Within HSE06@PBE, orthorhombic Rb₂S₃ in Cmc2₁ (-1% equibiaxial strain in (100)) is found to have a theoretical smallest direct gap of 2.360 eV.
Within DFT (PBE), willemite-II Si₃N₄ in I4̄3d (-0.5% equibiaxial strain in (111)) is found to have a strain energy of 0.993 meV per atom and an average in-plane normal stress (+ tensile, − compressive) of -3.040 GPa.
Within DFT (PBEsol), an ultrathin sheet of VSeTe is found to have a vacuum work function of 5.05 eV.
InSe in R3m was studied in HSE06@PBE, where its theoretical smallest direct gap equals 0.887 eV. When it is measured, the smallest direct gap is 1.35 eV (rhombohedral).